DFT results

We ran one-shot HSE06 on r²SCAN+rVV10 orbitals and geometries on a T-phase (P42/nmc) ZrO2 (112) film with 8 layers of metal ions and vacuum on both sides (indexing cell 3.6 Å × 3.6 Å × 5.2 Å, H2O uptake of 2 per 37 Å² per side) (remark: not checked against measurements; the bare film is only metastable; it may have no barrier to the lower form; sensitive to the arrangement of H; only metastable) and found that its change in ionisation energy from the bare film (from the bulk band edge, mean of both faces) is -0.12 eV.